DFT results

formula	system	functional	remark	result
the reaction cyclo[C(CHO)CHCHCHCH]* → cyclo[C(CO)CHCHCHCH]* + H* on Rh(100)	-	r²SCAN+rVV10//rev-vdW-DF2	the same calculation in rev-vdW-DF2 missed its lab check	transition-state energy relative to the adsorbed reactant 0.73 eV
the reaction AlCl2* → AlCl* + Cl* on Al/Cu-terminated θ-CuAl2(101)	-	rev-vdW-DF2	this method missed its lab check	transition-state energy relative to the adsorbed reactant 0.30 eV
CH$_{3}$CH$_{2}$OH* dissociating to CH$_{3}$CH$_{2}$O* + H* on Ru(0001) at 3.1 Me-amd/nm²	1.59 nm² cell, Me-amd: N,N'-dimethylacetamidinate	RPBE//rev-vdW-DF2	the reactant is unbound in this method, so this means little	transition-state energy relative to the adsorbed reactant 1.15 eV
reaction MoH2Cp2* → MoHCp2* + H* on Mo(110) precovered with 11.4 O per nm²	slab cell with a surface area of 1.75 nm²	r²SCAN+rVV10//rev-vdW-DF2	the same calculation in rev-vdW-DF2 missed its lab check on clean surfaces' barriers; an adsorbate's ring lies on the surface, and has nearly left its metal; the layer has a lower arrangement that the search missed; the barrier may be far too high, as the path may not begin at the reactant's lowest pose; the layer rearranges into a higher form than its reference, and a lower one may exist; only an estimate, as no saddle converged	transition-state energy relative to the adsorbed reactant 0.79 eV
HCHO* → CH$_{2}$* + O* on Ir(111) already carrying 2.9 × 10¹⁴ PF$_{3}$/cm²	slab cell with a surface area of 1.03 nm²	optB88-vdW//rev-vdW-DF2	the same calculation in rev-vdW-DF2 missed its lab check on clean surfaces' barriers	transition-state energy relative to the adsorbed reactant 1.00 eV; ΔΔE_TS (covered − clean, each vs. gas phase) 0.01 eV
HCN* → CH* + N* on the Al-terminated NiAl(100) surface	-	RPBE//rev-vdW-DF2	-	transition-state energy relative to the adsorbed reactant 1.36 eV; transition-state energy referenced to the vapour-phase reactant -0.35 eV